Crystal, Symmetry, Case, Method, Remark, Result, expt.
Ba-Nd-Pt compound BaNdPt4, "F-43m, cubic", -, PBEsol+SOC, -, magnetic moment per atom 0.56 μB per atom, -
Co-In-Ag-Ru compound Co2InAg3Ru4, "Amm2, orthorhombic", in the Co2InAg3Cu4 lattice, HISS, -, magnetic moment per atom 1.23 μB per atom, -
BaYLiS3, P21/m, -, r2SCAN meta-GGA, -, directionally averaged hole effective mass (harmonic mean) 1.072 m_0, -
U3O8, P-31m, -, BEEF-vdW, doubtful: it includes the strain energy of another functional's geometry, formation energy -2.99 eV/atom, "U3O8 (Amm2): formation enthalpy = -3536 kJ/mol (298 K, combustion calorimetry)"